When trigonal PtCuSn2 in P-3m1, No. 164 is calculated with r2SCAN+rVV10, the total magnetic moment per atom is 0.00 μB/atom.
We ran r2SCAN+U+rVV10 on MnMoTeO6 in P21212 and found that its total magnetic moment per atom is 0.00 μB/atom.
When CuHg2InSe4 in I-4 is calculated with r2SCAN+rVV10, the total magnetic moment per atom is 0.00 μB/atom.
When TiTa2C3 in Immm is calculated with r2SCAN, the total magnetic moment per atom is 0.00 μB/atom.
We ran r2SCAN on double perovskite Sr2ZnMoO6 in I4/m, No. 87 and found that its total magnetic moment per atom is 0.00 μB/atom.
When GaTaO4 in C2/m is calculated with r2SCAN, the total magnetic moment per atom is 0.00 μB/atom.
When tetragonal Pd5InSe2 in I4/mmm, No. 139 is calculated with rev-vdW-DF2, the total magnetic moment per atom is 0.00 μB/atom.
We ran r2SCAN on orthorhombic Nb5Ir in Cmmm, No. 65 and found that its total magnetic moment per atom is 0.00 μB/atom.